Y2Zr2O7 [P-1]
functional: HSE06 hybrid DFT
calculated bandgap energy: 5.0 eV

Cu2TlAs [I-42d]
functional: r²SCAN+rVV10
calculated bandgap energy: 0.0 eV

CuCdO2 [C2/c]
functional: r²SCAN+U
calculated bandgap energy: 0.8 eV

AlZrMoS5 [R3m]
functional: r2SCAN meta-GGA
calculated bandgap energy: 0.0 eV

SrVO3F [Pnma]
functional: r2SCAN meta-GGA
calculated bandgap energy: 3.2 eV

Ca3ZrO5 [P-1]
functional: r2SCAN meta-GGA
calculated bandgap energy: 4.3 eV

LaVF7 [P212121]
functional: r²SCAN+U+rVV10
calculated bandgap energy: 1.4 eV

In6As10O23 [Cm]
functional: r²SCAN+rVV10
calculated bandgap energy: 1.7 eV

SnMoN [Pnma]
functional: r²SCAN+rVV10
calculated bandgap energy: 0.0 eV

Mg4NiMn3O8 [R-3m]
functional: r²SCAN+U
calculated bandgap energy: 2.3 eV

NiTi2S4 [C2/m]
functional: r2SCAN meta-GGA
calculated bandgap energy: 0.0 eV

Th2HfO6 [P2/c]
functional: HSE06 hybrid DFT
calculated bandgap energy: 6.4 eV